DFT results

The Ta<sub>Hf</sub>-Al<sub>Hf</sub> complex in ordered Hf<sub>0.5</sub>Zr<sub>0.5</sub>O<sub>2</sub> [Pc] (polar orthorhombic phase, Hf and Zr in alternate (001) planes, charge -1, spin 1/2, about C1 symmetry, nucleus: Zr with 7 O at 2.08 to 2.29 Å, 3.39 Å from the atom with the most spin) was studied in DD-PBE0 on HSE06 geometries (remark: hardly checked against measurements for such a metal; the isotropic part lacks core polarization), where its Zr-91 spin-dipolar hyperfine constant A<sub>dip</sub> (A∥ = A<sub>iso</sub> + 2A_dip) equals 0.66 MHz. Within r²SCAN on HSE06 geometries, the V<sub>O</sub>-Ga<sub>Zr</sub> complex in monoclinic O<sub>2</sub>Zr (charge 0, spin 1/2, on the O site with 3 Zr at a mean 2.09 Å, about C1 symmetry, nucleus: Zr with 6 O at 2.04 to 2.26 Å, with the most spin) (remark: hardly checked against measurements for such a metal; this charge is never the stable one; the orbital term is left out, and may be large; the isotropic part lacks core polarization; in a test radical the isotropic part was over 25% off the all-electron value) is found to have a Zr-91 spin-dipolar hyperfine constant A<sub>dip</sub> (A∥ = A<sub>iso</sub> + 2A_dip) of -12.2 MHz.